silicon-I, (Te_Si–Pt_Si) defect complex, charge +1, spin 1/2, about Cs symmetry, nucleus: Si with 4 Si at 2.35 to 2.37 Å, 5.97 Å from the atom with the most spin, mean of 2 alike by PBEsol on HSE06 geometries => local spin population from Voronoi analysis 0.018 electrons
β-phase Si3N4 (10-10) surface functionalized with NH2 at 4.5 groups/nm² and NH at 4.5 groups/nm², etch step (*N)3Si(NH2) + HCl(g) → (*N)2SiCl(NH2) + *NH (HCl breaking the Si-N back bond), periodic slab with a lateral area of 1.32 nm² by HSE06-D3(BJ)//r2SCAN+rVV10 (remark: r2SCAN+rVV10 missed its lab check on barriers; a higher saddle may lie on the way; the saddle covers only a later part of the step; the saddle covers only part of the step) => ΔE‡_rev 0.27 eV
ferroelectric t-PbZr0.5Ti0.5O3(001) (P4mm) between (001)-oriented nickel plates with no voltage across them, 16 cation planes thick, ending in (Zr,Ti)O2 below and PbO above, ordered alloy, fcc Ni strained to fit the film, single domain by LDA on r2SCAN+rVV10 geometries (remark: not checked against measurements; an interface reacted; carriers spilled into the film in r2SCAN+rVV10, so barriers and fields reflect a pinned band edge, not the interface; such voltages were far off in lab checks, mostly with the wrong sign) => built-in potential difference at zero D field (electron SBH, top minus bottom) 0.42 V
molybdenum disilicide (I4/mmm), Mn_i diffusion by RPBE on r2SCAN geometries => μ(Mn) at the transition state 1.91 μB
Al-terminated RuAl(100) with subsurface interstitial O, weakest-bound O at 9.8 atoms/nm² (7/cell), most stable subsurface site at depth ≤ 2.15 Å, others still adsorbed by rev-vdW-DF2 (remark: the layer reconstructs the surface, and other reconstructions may be lower; metastable, as a structure with a displaced host atom lies lower) => height of the oxygen atom over the uppermost atoms of the pristine surface -0.04 angstrom, O–Al NN distance 1.84 angstrom, O–Ru NN distance 2.03 angstrom, distance from O to its nearest O neighbor in the adlayer 2.44 angstrom, O Bader charge -1.34 e
tetragonal (P42/nmc) HfO2 with La on 3.12% of the cation sites and P on 3.12% of the cation sites, stress-free, one quasi-random Hf30LaPO64 cell by r²SCAN (remark: the same calculation in r2SCAN+rVV10 missed its lab check; the tetragonal cell is distorted, and is tetragonal only on average) => E − E_Pca2_1 -10.8 meV per formula unit
ordered In0.75Al0.25As (P-43m), Ag_Al, ordered phase of the alloy by r2SCAN+rVV10 (remark: this charge state isn't settled) => distance between Ag and its nearest neighbor As in the 0 charge state 2.52 angstrom, off-center distance of the Ag dopant, charge state 0 0.07 angstrom
formation of CF3C(O)CC(CF3)O* and H* from an adsorbed hfac ligand on the Rh(100) facet, hfac: hexafluoroacetylacetonate by harmonic transition-state theory on rev-vdW-DF2 (remark: this method missed its lab check on barriers) => log10 of the forward rate coefficient in s⁻¹ at 200 °C 8.5, log10 of the forward rate coefficient in s⁻¹ at 300 °C 9.4, log10 of the forward rate coefficient in s⁻¹ at 400 °C 9.9, log10 of the reverse rate constant in s⁻¹ at 300 °C, per site at unit coverages 5.5